Simulation summary

r2SCAN+rVV10//rev-vdW-DF2 run on reaction Ru(cymene)(tmm)* → Ru(cyclo[C(C(CH3)2)CHCHC(CH3)CHCH])(tmm)* + H* on Ru(0001) precovered with 7.5 O per nm², 1.59 nm² cell, cymene: p-cymene, tmm: trimethylenemethane (remark: the same calculation in rev-vdW-DF2 missed its lab check on clean surfaces' barriers; the barrier may be too high, as the path starts above the reactants' lowest state) finished: E_a from the adsorbed reactant = 1.19 eV, difference in gas-referenced transition-state energy between the covered and clean surfaces (covered − clean) = 1.37 eV